Calculations on the band of the scissor of NH2 bonded to two Si (one mode per cell) at the reacting site after the step N-MoCl4* + NH3 → N-MoCl3(NH2)* + HCl (earlier: MoCl5 binds at N-H and loses Cl as HCl; one surface proton had also moved) on β-Si3N4(0001) covered with NH2 (6.0 nm⁻²) and NH (6.0 nm⁻²) (computational cell 1.5 nm² in area) with DFT (PBEsol) (remark: not checked against measurements; the product may have lower forms) yield an infrared intensity (per cell, field normal to the surface) of 17 km/mol. Calculations on the band of the antisymmetric deformation of CH3 bonded to Si (6 modes per cell) at the reacting site after the step O-H* + SiMe3(NMe2) → O-SiMe3* + HNMe2 on Ge(100)-(2×1), with one OH and one H on each dimer, and every OH on the same side of the row (1.3 nm² cell) with DFT (PBEsol) (remark: not checked against measurements; the product may have lower forms; rough, from few k-points) yield an infrared intensity (per cell, summed over both in-plane directions) of 31 km/mol. Calculations on the band of the rock of CH3 bonded to C (mixed with the rock of CH3 bonded to N; rock of CH2 bonded to C and N; the highest in wavenumber of 4 such; one mode per cell) at the reacting site after the step Hf(NEtMe)4 → Hf(NEtMe)3* + NEtMe* on clean silicon (100) surface with p(2×2) dimer buckling (computational cell 1.2 nm² in area) with DFT (PBEsol) (remark: not checked against measurements; the product may have lower forms; rough, from few k-points) yield an infrared intensity (per cell, summed over both in-plane directions) of 45 km/mol. Calculations on the band of the antisymmetric deformation of CH3 bonded to Ga (4 modes per cell) at the reacting site after the step O-H* + GaMe3 → O-GaMe2* + CH4 on (101) surface of α-cristobalite SiO2 with 4.9 Q³ silanols/nm² (computational cell 1.6 nm² in area) with r2SCAN+rVV10 (remark: not checked against measurements; the product may have lower forms) yield an infrared intensity (per cell, field normal to the surface) of 3.9 km/mol. Calculations on the band of the antisymmetric C-H stretch of CH3 bonded to N (the higher in wavenumber of 2 such; 2 modes per cell) at the reacting site after the step N-H* + Hf(NEtMe)4 → N-Hf(NEtMe)3* + HNEtMe on (10-10) surface of AlN with one NH2 group bonded to each outermost aluminum and one hydrogen atom to each outermost nitrogen (computational cell 0.9 nm² in area) with rev-vdW-DF2 (remark: not checked against measurements; the product may have lower forms) yield an infrared intensity (per cell, field normal to the surface) of 2.1 km/mol. With rev-vdW-DF2, we obtain for the band of the symmetric Si-H stretch of SiH3 bonded to Si (one mode per cell) at the reacting site after the step SiH4(g) → SiH3* + H* (at the two atoms of one dimer (bare Si and bare Si)) on clean Si0.25Ge0.75(001)-2×1 (computational cell 2.5 nm² in area) (remark: not checked against measurements; the product may have lower forms) an infrared intensity (per cell, field normal to the surface) of 8.1 km/mol. With DFT (PBEsol), we obtain for the band of the bend of CH bonded to two C and Hf (the 7th highest in wavenumber of 8 such; one mode per cell) at the reacting site after the step O-H* + Hf(MeCp)2Me(OMe) → O-Hf(MeCp)2(OMe)* + CH4 on hydroxyl-covered (0001) face of alpha-Al2O3 with 15.3 bridged OH groups/nm² (computational cell 1.4 nm² in area) (remark: not checked against measurements; the product may have lower forms; rough, from few k-points) an infrared intensity (per cell, summed over both in-plane directions) of 87 km/mol. Calculations on the band of the O-H stretch of OH bonded to two Zr (one mode per cell) at the reacting site before the step O-H* + SiMe3(NMe2) → O-SiMe3* + HNMe2 on hydroxylated monoclinic ZrO2(-111) (bridging OH density 4.5 nm⁻²) (computational cell 1.3 nm² in area) with rev-vdW-DF2 (remark: not checked against measurements) yield an infrared intensity (per cell, field normal to the surface) of 8.6 km/mol.